DFT results

PET-OMAD-S (machine-learned potential) predicts that hexagonal Ca₃Sr₃As₄P₂ (P-62m, #189) (remark: without LO-TO splitting) has a top zone-centre optical mode of 423 cm⁻¹.

evGW@r2SCAN predicts that tetragonal Cu₃AgCl₄ (copper silver chloride) (I-42m, #121) (ε_biax = +0.8% in the (001) plane) has a calculated minimum vertical band gap of 2.224 eV.